finite-field PBEsol predicts that those unreacted O-H bonds that were held in place (2 per cell) around the step O-H* + O-Hf(C5H5)(NMe2)2* → (O)2Hf(C5H5)(NMe2)* + HNMe2 (earlier: HfCp(NMe2)3 binds at O-H and loses NMe2 as HNMe2) on amorphous SiO2 slab bearing 4.1 OH per square nanometer of surface (1.5 nm² per periodic cell) (remark: not checked against measurements; one small patch, and a learned potential made the glass; each bond is taken as a local mode) has a summed infrared intensity of their stretches (before the step, field normal to the surface) of 15 km/mol.